{"compound": "boron at the coincidence-lattice interface of rhodium (111) with the (0001) face of β-phase Si3N4", "system": "one solute atom per 1.56 nm², with Si3N4 strained 2% and 2% to fit a 25:3 surface-cell match at 30° rotation", "method": "r2SCAN", "remark": "not checked against measurements; an idealized interface, with no sites tried inside the Si3N4; the fracture surfaces are metastable; the host has moments that may be an artifact; includes a transfer of charge that parted faces wouldn't have", "free-surface segregation energy from an interstitial site in bulk Rh (negative if bound) (solute on the Si3N4 fracture surface) [eV]": -0.20}